Computed values

Crystal & System & Theory & Remark & Result \\
\hline
vacant Si site near the interface between a SiO$_{2}$ overlayer and Si$_{0.75}$Ge$_{0.25}$(110) constrained to the in-plane lattice of Si & depth in Si$_{0.75}$Ge$_{0.25}$ = 2.9 Å relative to interface 1, first-shell neighbours 2×Ge, 2×Si & HSE06 & one site in one model & net spin moment of the cell at charge -2 0.00 Bohr magnetons; nearest Si–Si spacing across the vacancy for q = -2 2.46 Å \\
V_Ga near the SiO$_{2}$/GaN(1$\bar{1}$00) interface & 6.2 Å into the GaN from interface 2, site bonded to 4 N & HSE06 & one site in one model; a broken-symmetry spin state & net spin moment of the cell at charge +1 0.00 Bohr magnetons; nearest N–N spacing across the vacancy for q = +1 3.53 Å; largest atomic Hirshfeld spin population, on N, charge state +1 -0.76 Bohr magnetons \\
substitutional In on an Al site near the amorphous Al$_{2}$O$_{3}$/amorphous InGa$_{3}$Zn$_{2}$O$_{8}$ interface & 0.0 Å deep in the a-InGa$_{3}$Zn$_{2}$O$_{8}$ layer measured from interface 2, bonded to 4 O & HSE06 & one site in one model & net spin moment of the cell at charge +2 0.00 Bohr magnetons; nearest-neighbor distance of the In atom, to O, charge state +2 2.000 Å; intrinsic atomic orbital (IAO) partial charge of In in charge state +2 1.30 e \\
V_Al near the Si$_{3}$N$_{4}$/Al$_{0.25}$Ga$_{0.75}$N interface on the polar faces of Al$_{0.25}$Ga$_{0.75}$N & 3.9 Å into Al$_{0.25}$Ga$_{0.75}$N from interface 2, N-polarity (000$\bar{1}$) face of Al$_{0.25}$Ga$_{0.75}$N touching Si$_{3}$N$_{4}$, 4 bonds to N & HSE06 & one site in one model & net spin moment of the cell at charge -1 2 Bohr magnetons; nearest N–N spacing across the vacancy for q = -1 3.49 Å; largest atomic Hirshfeld spin population, on N, charge state -1 0.74 Bohr magnetons \\
Ga dangling bond (backed by two As and one O) with Si in place of the Ga near the interface of Al2O3 on cation-terminated In0.5Ga0.5As(001) & 0.3 Å from interface 2 on the In$_{0.5}$Ga$_{0.5}$As side, bottom cation-terminated In$_{0.5}$Ga$_{0.5}$As(001) surface in contact with Al$_{2}$O$_{3}$ & HSE06 & one site in one model & net spin moment of the cell at charge +2 0.00 Bohr magnetons; nearest-neighbor distance of the Si atom, to O, charge state +2 1.583 Å; intrinsic atomic orbital (IAO) partial charge of Si in charge state +2 0.96 e \\
interstitially incorporated C close to where the Al$_{2}$O$_{3}$ film meets the 4H-SiC(0001) substrate & 0.7 Å into the amorphous Al2O3 from interface 1, the Si face, (0001), of 4H-SiC against Al2O3, bonded to 1 C + 3 Si at charge +2, bonded to 4 Si at charge -2 & HSE06 & one site in one model; its depth differs with its charge & net spin moment of the cell at charge +2 0.00 Bohr magnetons; distance from the C atom to its nearest bonded neighbour, C, charge state +2 1.629 Å; intrinsic atomic orbital (IAO) partial charge of C in charge state +2 -0.79 e \\
V_Si near the interface of HfO$_{2}$ over SiO$_{2}$ on Si$_{0.5}$Ge$_{0.5}$(001) biaxially strained to Si & site 7.4 Å inside Si$_{0.5}$Ge$_{0.5}$ from interface 1, where the upper (001) face of Si$_{0.5}$Ge$_{0.5}$ meets SiO$_{2}$, with 4 Si nearest neighbours & HSE06 & one site in one model; the defect moves or rebonds away from this site; its rebonding leaves an atom further out short of a bond & net spin moment of the cell at charge -2 0.00 Bohr magnetons; nearest Si–Si spacing across the vacancy for q = -2 2.34 Å \\
V_Si near the interface of SiO$_{2}$ on the 4H polytype of SiC, (1$\bar{1}$00) face & interface 1, 3.7 Å deep in SiC (4H polytype), site with C coordination number 4 & HSE06 & one site in one model & net spin moment of the cell at charge -2 2 Bohr magnetons; nearest C–C spacing across the vacancy for q = -2 3.32 Å; largest atomic Hirshfeld spin population, on C, charge state -2 0.51 Bohr magnetons \\
an O vacancy with added NH near the interface of SiO2 on Si0.5Ge0.5(001) strained to Si & 0.3 Å into the Si0.5Ge0.5 from interface 1 & HSE06 & one site in one model; the passivant doesn't stay bonded at the defect; its rebonding leaves an atom further out short of a bond & net spin moment of the cell at charge -1 1 Bohr magnetons; largest atomic Hirshfeld spin population, on Si, charge state -1 0.49 Bohr magnetons \\
interstitial H near the Ge(001)/SiO$_{2}$ interface & within amorphous SiO$_{2}$, 0.4 Å off interface 2, attached to 1 O in charge state q = +1, to 1 O in charge state q = -1 & HSE06 & one site in one model; its rebonding leaves an atom further out short of a bond; the H stays a proton, with its electrons on the stack's own atoms; its depth differs with its charge & net spin moment of the cell at charge -1 0.00 Bohr magnetons; nearest-neighbor distance of the H atom, to O, charge state -1 0.966 Å; intrinsic atomic orbital (IAO) partial charge of H in charge state -1 0.40 e \\
O vacancy with added 2 H near the interface of SiO2 on Si(001) (model 2) & distance from interface 1 into the Si: 0.8 Å & HSE06 & one site in one model & net spin moment of the cell at charge -2 0.00 Bohr magnetons \\
interstitial Si near the interface of HfO2/SiO2 on Si(001) & 2.6 Å into the amorphous SiO2 from interface 1, the upper (001) face of Si against SiO2, bonded to 2 O at charge +2, bonded to 1 O + 2 Si at charge -2 & HSE06 & one site in one model; the defect moves or rebonds away from this site & net spin moment of the cell at charge -2 0.00 Bohr magnetons; nearest-neighbor distance of the Si atom, to O, charge state -2 1.718 Å; intrinsic atomic orbital (IAO) partial charge of Si in charge state -2 -0.09 e \\
O vacancy near the amorphous HfO$_{2}$/amorphous Al$_{2}$O$_{3}$ interface & at a depth of 0.9 Å in amorphous HfO$_{2}$ from interface 1, with 1 Al and 2 Hf nearest neighbors & HSE06 & one site in one model & net spin moment of the cell at charge +1 1 Bohr magnetons; smallest Al-Hf spacing across the vacancy for defect charge +1 3.45 Å; largest atomic Hirshfeld spin population, on Al, charge state +1 0.29 Bohr magnetons \\
defect complex of an oxygen vacancy and an added nitrogen atom near the a-HfO$_{2}$/a-SiO$_{2}$ heterointerface & at a depth of 2.0 Å in amorphous HfO$_{2}$ from interface 1 & HSE06 & one site in one model & net spin moment of the cell at charge +1 0.00 Bohr magnetons; nearest-neighbor distance of the N atom, to O, charge state +1 1.481 Å; intrinsic atomic orbital (IAO) partial charge of N in charge state +1 -0.62 e \\
W-site As in free-standing 2H-WSe$_{2}$ single layer & - & HSE06 & such sites, shapes and spins missed their lab check & total magnetic moment (spin only) in charge state +1 0.0 Bohr magnetons; d(As–Se) to the nearest neighbour at q = +1 2.52 Å; Bader charge of the As atom in charge state +1 0.48 e; total magnetic moment (spin only) in charge state 0 1 Bohr magnetons; d(As–Se) to the nearest neighbour at q = 0 2.51 Å; Bader charge of the As atom in charge state 0 0.51 e \\
Ga vacancy near the pseudomorphic Al$_{0.25}$Ga$_{0.75}$N/GaN(0001) interface & interface 1: Ga-polar GaN(0001) against Al$_{0.25}$Ga$_{0.75}$N, site 6.2 Å into GaN with 4 N neighbours & HSE06 & one site in one model; the defect moves or rebonds away from this site & net spin moment of the cell at charge +3 0.00 Bohr magnetons; nearest N–N spacing across the vacancy for q = +3 1.53 Å \\
substitutional In on an Hf site near the amorphous HfO$_{2}$/amorphous InGaZn$_{4}$O$_{7}$ interface & 1.1 Å deep in the a-HfO$_{2}$ layer measured from interface 2, bonded to 6 O & HSE06 & one site in one model & net spin moment of the cell at charge +1 0.00 Bohr magnetons; nearest-neighbor distance of the In atom, to O, charge state +1 2.025 Å; intrinsic atomic orbital (IAO) partial charge of In in charge state +1 1.11 e \\
Se atom taking the place of an N dangling-bond atom backed by two Al and one Ga, near the interface of SiO$_{2}$ deposited on polar-face Al$_{0.25}$Ga$_{0.75}$N & 1.0 Å into the Al$_{0.25}$Ga$_{0.75}$N from its (000$\bar{1}$) nitrogen-face interface with SiO$_{2}$ (interface 2) & HSE06 & one site in one model; its depth differs with its charge & net spin moment of the cell at charge +2 0.00 Bohr magnetons; nearest-neighbor distance of the Se atom, to O, charge state +2 1.855 Å; intrinsic atomic orbital (IAO) partial charge of Se in charge state +2 0.46 e \\
near-interfacial V_Ge center in a GeO$_{2}$-on-Ge(001) stack & 5.1 Å on the Ge side of interface 1, site bonded to 4 Ge atoms & HSE06 & one site in one model & net spin moment of the cell at charge -2 0.00 Bohr magnetons; nearest Ge–Ge spacing across the vacancy for q = -2 3.06 Å \\
Si-rich a-SiN:H (13% H) containing one added Rh atom & q = +3, ensemble mean over amorphous models, lowest-energy site in each & r²SCAN & the glass is a bond-switching model & spin moment of the whole cell (N↑ − N↓) 0.0 Bohr magnetons \\
As-vacancy defect near the interface of pseudomorphically strained Al$_{0.25}$Ga$_{0.75}$As on GaAs(001) & 3.5 Å into the GaAs from interface 1, site bonded to 4 Ga & HSE06 & one site in one model & net spin moment of the cell at charge -1 0.00 Bohr magnetons; nearest Ga–Ga spacing across the vacancy for q = -1 2.79 Å \\
W_Ga-H complex near the a-HfO$_{2}$/a-InGaZnO$_{4}$ interface & at a depth of 1.4 Å in amorphous InGaZnO$_{4}$ from interface 1 & HSE06 & one site in one model & net spin moment of the cell at charge +1 1 Bohr magnetons; largest atomic Hirshfeld spin population, on W, charge state +1 0.76 Bohr magnetons \\
N_O-H complex near the a-SiO$_{2}$/a-InGaZnO$_{4}$ interface & at a depth of 1.1 Å in amorphous InGaZnO$_{4}$ from interface 2 & HSE06 & one site in one model & net spin moment of the cell at charge 0 0.00 Bohr magnetons \\
an O vacancy near the interface of amorphous Al2O3 on amorphous SiO2 & 3.2 Å into the amorphous Al2O3 from interface 2, at a site bonded to 3 Al & HSE06 & one site in one model & net spin moment of the cell at charge 0 0.00 Bohr magnetons; nearest Al–Al spacing across the vacancy for q = 0 2.67 Å \\